At the r2SCAN+rVV10 level, C2 Ni5Ge3(001) on P63/mmc WS2(0001) shows a minimum distance across the interface d_min of 2.18 Å and an interface dipole of 0.11 eV.
According to r²SCAN, a-Hf0.7Ta0.3O1.31N0.56 on top of 1L MoS2 (remark: a learned potential made the glass; this method failed its lab check) has a dielectric film density of 9.313 g/cc and a high-frequency dielectric constant of the insulator of 5.292.
At the r2SCAN+rVV10 level, Ni (001) deposited on rock salt-structured SrO (001) (remark: this method failed a lab check: a work of adhesion's change between two substrates) shows a work of separation of 1.28 J/m2, a W_ad (capped at 2γ_metal) of 1.28 J/m2 and a θ_c of 124 degrees.
At the r2SCAN+rVV10 level, CuAu (101) deposited on anti-anatase-structured Mo2N (001) shows a work of separation of 2.89 J/m2, a W_ad (capped at 2γ_metal) of 2.81 J/m2, a θ_c of 0 degrees and an interfacial separation of 2.17 Å.
According to r2SCAN+rVV10 with HSE06 band edges, a Pm-3m MgAu (111) contact on P63/mmc MnTe (10-10) (remark: this method failed a lab check: a barrier's change between two metals on one substrate) has a φ_Bn of 0.64 eV and a φ_Bp of 0.42 eV.
According to r2SCAN+rVV10, I-42d CuInS2 (110) covered by P-4m2 InGaP2 (112) [zincblende (110)], coincidence cell 2 has a work of separation of 1.55 J/m2, a closest atomic contact across the interface of 2.23 Å and an interface dipole of -0.14 eV.
According to r²SCAN, the interface between RhIn and H-terminated diamond (111) has an interfacial energy σ of 0.08 J/m2.
At the r2SCAN with HSE06 band edges level, a crystalline Hf3WC4 electrode on a-HfO2, with 2 interfacial O atoms per nm² (remark: a learned potential made the glass; doubtful) shows a φ_Bp of 3.124 eV.
At the r2SCAN+rVV10 with HSE06 band edges level, NiAl (110) deposited on ZrO2 (−111) (baddeleyite type) shows a φ_Bn of 1.46 eV.
At the r2SCAN+rVV10 level, a stack of two PtI4 monolayers (remark: this method failed a lab check: normal stiffness) shows an out-of-plane interlayer force constant per unit area of 39.0 GPa/nm.
At the r2SCAN+rVV10 with HSE06 band edges level, F-43m BeTe(100) on F-43m GaAs(100), fit 2 shows a valence band offset E_v(BeTe) − E_v(GaAs) of -0.01 eV.
According to r2SCAN with HSE06 band edges, the interface between Sc2Sb and 3C-SiC (001) (remark: this method failed its lab check) has a φ_Bn of 0.16 eV and a φ_Bp of 2.06 eV.